Compound; Space group; Method; Remark; Result
Sc2InS; C2/m; OFR2; -; electronic DOS in a window of about ±0.4 eV centered on the Fermi energy 0.485 states/eV per atom
rhombohedral Ge3SbGaTe6; #160; r2SCAN+SOC; -; electronic DOS in a window of about ±0.4 eV centered on the Fermi energy 0.300 states/eV per atom
RhCo4; I4/m; BLYP; -; "electronic DOS in a window of about ±0.4 eV centered on the Fermi energy 1.311 states/eV per atom; spin polarization around the Fermi energy -59.12 %; largest single-site spin moment (m_max) 1.761 μB"
monoclinic Si5Se7; #12; LDA; -; electronic DOS in a window of about ±0.4 eV centered on the Fermi energy 0.301 states/eV per atom
monoclinic Y4InGa3Se2; #6; r2SCAN; -; "electronic DOS in a window of about ±0.4 eV centered on the Fermi energy 0.219 states/eV per atom; highest Gamma-point phonon wavenumber of the calculated cell 253.4 cm⁻¹; ΔE_mix vs. R-3m Y2Ga2Se and R-3m Y2In2Se 13.10 meV/atom"
tetragonal Ba4CaSc3Sb4; #121; PBEsol; doubtful: the average over energy may be far from the value at the Fermi level itself, and can even change the other way; electronic DOS in a window of about ±0.4 eV centered on the Fermi energy 1.337 states/eV per atom
orthorhombic Pd6Cu2AuZn3; #65; PBEsol; -; "electronic DOS in a window of about ±0.4 eV centered on the Fermi energy 0.269 states/eV per atom; highest Gamma-point phonon wavenumber of the calculated cell 235.3 cm⁻¹"
TiTa4Mo; P-1; rev-vdW-DF2; -; electronic DOS in a window of about ±0.4 eV centered on the Fermi energy 1.264 states/eV per atom
tetragonal PdGa2; #140; LDA; -; electronic DOS in a window of about ±0.4 eV centered on the Fermi energy 0.395 states/eV per atom
orthorhombic Sc4Bi2AsTe; #65; LDA; -; "electronic DOS in a window of about ±0.4 eV centered on the Fermi energy 0.379 states/eV per atom; ΔE_mix vs. Cmmm Sc4Bi3Te and Cmmm Sc4As3Te 15.80 meV/atom"
CeY3Ag2; P4/mmm; PBEsol; doubtful: the average over energy may be far from the value at the Fermi level itself, and can even change the other way; electronic DOS in a window of about ±0.4 eV centered on the Fermi energy 1.767 states/eV per atom
tetragonal YZr2Pt3; #123; PBEsol; -; "electronic DOS in a window of about ±0.4 eV centered on the Fermi energy 0.855 states/eV per atom; highest Gamma-point phonon wavenumber of the calculated cell 200.8 cm⁻¹"